DFT (r2SCAN) predicts that NaTiSe2 (space group R-3m, rhombohedral) has a volumetric mass density of 4.48 g cm⁻³, an energy relative to the most stable decomposition products of -34 meV/atom, a cohesive energy (E_coh) of 4.10 eV per atom and an electronic DOS g(E_F) of 0.29 per eV per atom.
DFT (r2SCAN) predicts that PtGaSi2 (space group C2/m) has a formation energy per atom of -0.34 eV per atom.
r2SCAN+U predicts that Mg4Mo2O9 (space group C2/c, monoclinic) has a volumetric mass density of 4.51 g cm⁻³ and an energy relative to the most stable decomposition products of 41 meV/atom.
r2SCAN+rVV10 gives CuGe2Sb2 (space group R-3m, rhombohedral) an average volume per atom of 24.1 Å3/atom.
r2SCAN+rVV10 gives Co3TiS5 (space group P-3m1, trigonal) (no spin) an average volume per atom of 14.9 Å3/atom.
r2SCAN+rVV10 gives InSb2Se3 (space group P-3m1) a formation energy per atom of -0.38 eV per atom.
DFT (r2SCAN) gives Ta2Si (space group I4/mcm) a net magnetic moment μ of 0.00 μB/atom.
r2SCAN+rVV10 predicts that Ru2P2Se (space group Cmmm, orthorhombic) has a formation energy per atom of -0.34 eV per atom.